Computed values

Hf2CN (space group Pmmn, orthorhombic); DFT-r2SCAN; ρ(300 K): 11.3 μΩ cm
intermetallic TiRh2Al3 (space group P4/mmm, tetragonal); DFT-PBEsol; ρ(300 K): 17.3 μΩ cm
intermetallic WRu (space group Cmmm, orthorhombic); DFT-PBEsol; ρ(300 K): 14.8 μΩ cm
Ti2Nb2CN (space group Pm, monoclinic), lattice fixed to that of Hf2Ti2CN; DFT-r2SCAN; ρ(300 K): 56.8 μΩ cm
niobium aluminum tin carbide (Nb4AlSnC2) (space group P-6m2, hexagonal); DFT-PBEsol; ρ(300 K): 22.2 μΩ cm
SrMg2InAl (space group I4mm); DFT-r2SCAN; ρ(300 K): 17.6 μΩ cm
intermetallic Ru2RhNi (space group P2/m, monoclinic); DFT-r2SCAN; ρ(300 K): 14.1 μΩ cm
NiSi2P3 (space group Imm2, orthorhombic); DFT-PBEsol; ρ(300 K): 33.2 μΩ cm
intermetallic CaPdAuAg (space group I-4m2, tetragonal); DFT-PBEsol; ρ(300 K): 6.0 μΩ cm
intermetallic BaAgAl2 (space group R-3m, rhombohedral); DFT-PBEsol; ρ(300 K): 36.1 μΩ cm
Cu2Zn3 (space group P-3m1), on the lattice of Cu2Al3; DFT-PBEsol; ρ(300 K): 10.0 μΩ cm [experiment: unstrained Cu0.4Zn0.6 (alloy, γ, I-43m): resistivity 12 μΩ cm (298 K, approximate, read from composition curve)]
intermetallic HfCuSn (space group F-43m, cubic); DFT-PBEsol; ρ(300 K): 22.1 μΩ cm
hafnium zirconium tin nitride (HfZrSnN) (space group P-6m2, hexagonal); DFT-PBEsol; ρ(300 K): 16.1 μΩ cm
Ru2LaGeP (space group I4mm, tetragonal); DFT-r2SCAN; ρ(300 K): 28.2 μΩ cm
intermetallic LuCuSn (space group P63mc, hexagonal); DFT-PBEsol; ρ(300 K): 16.6 μΩ cm
IrCo2Al3 (space group Cmmm); DFT-PBEsol; ρ(300 K): 4.8 μΩ cm
V3TaGe2C2 (space group P3m1, trigonal); DFT-r2SCAN; ρ(300 K): 35.1 μΩ cm
W2NbCN2 (space group Amm2, orthorhombic); DFT-r2SCAN; ρ(300 K): 28.6 μΩ cm
intermetallic MgNi2Al (space group P63/mmc, hexagonal); DFT-r2SCAN; ρ(300 K): 10.5 μΩ cm
Mg2ZnCu3 (space group R-3m); DFT-PBEsol; ρ(300 K): 4.7 μΩ cm
L21 AlZnCu2 (space group Fm-3m, cubic); DFT-r2SCAN; ρ(300 K): 4.2 μΩ cm
intermetallic BaPtSn3 (space group I4mm, tetragonal), lattice fixed to that of BaPtGe3; DFT-PBEsol; ρ(300 K): 15.7 μΩ cm
ordered LaNiAs0.5P0.5 (space group P-6m2, hexagonal); DFT-r2SCAN; ρ(300 K): 36.0 μΩ cm
intermetallic WRuIr2 (space group Amm2, orthorhombic); DFT-PBEsol; ρ(300 K): 12.0 μΩ cm
barium palladium aluminum silicide (BaPdAlSi2) (space group I-4m2, tetragonal); DFT-PBEsol; ρ(300 K): 25.2 μΩ cm
intermetallic Ru7Rh (space group Fm-3m, cubic); DFT-PBEsol; ρ(300 K): 8.2 μΩ cm
ordered Hf0.5Ti0.5B2 (space group P6/mmm, hexagonal); DFT-r2SCAN; ρ(300 K): 5.9 μΩ cm
YB (space group R-3m); DFT-PBEsol; ρ(300 K): 29.8 μΩ cm
intermetallic TaAu3 (space group P4/mmm, tetragonal); DFT-r2SCAN; ρ(300 K): 12.1 μΩ cm
molybdenum zinc gallium carbide (Mo4ZnGaC2) (space group P-6m2, hexagonal); DFT-r2SCAN; ρ(300 K): 25.7 μΩ cm
nickel gallium germanide (Ni2Ga2Ge) (space group P-3m1, trigonal); DFT-r2SCAN; ρ(300 K): 13.5 μΩ cm
titanium ruthenium carbide (TiRu3C) (space group Pm-3m, cubic); DFT-r2SCAN; ρ(300 K): 17.8 μΩ cm